{"formula": "La3Y13O24", "sg": "#5", "case": "temp. 300 K", "xc": "r²SCAN", "κ_ph [W/m·K]": 8.0, "k_L (no isotope scattering) [W/m·K]": 8.0, "κ_ph with boundary scattering for 100 nm grains [W/m·K]": 4.1, "phonon thermal diffusivity [mm²/s]": 3.7, "heat capacity at constant volume (C_v) [MJ/(m³ K)]": 2.19, "anharmonic linewidth/frequency (heat-capacity-weighted, %)": 1.6}
{"formula": "ordered Mg0.75Hg0.25Te", "sg": "#215", "case": "n-type carriers", "xc": "HSE06+SOC", "(PF/τ)_max (300 K) [×10¹⁰ W/(m K² s)]": 2.9, "(PF/τ)_max (600 K) [×10¹⁰ W/(m K² s)]": 8.5, "(PF/τ)_max (900 K) [×10¹⁰ W/(m K² s)]": 15}